Compound; Case; Method; ¹³C isotropic hyperfine parameter a_iso [MHz]; Anisotropic ¹³C HFC A_aniso (A∥ = A_iso + 2A_aniso) [MHz]; Spin density integrated over the atom's Voronoi cell [electrons]
4H-carborundum; Mg_Si–Ga_Si pair, 4H polytype, charge 0, spin 3/2, on the hexagonal site of Si and the quasi-cubic site of Si, about Cs symmetry, nucleus: C with 3 Si at 1.86 Å and 1 Mg at 2.17 Å, 3.34 Å from the atom with the most spin; PBEsol on HSE06 geometries; 8.59; 8.41; 0.291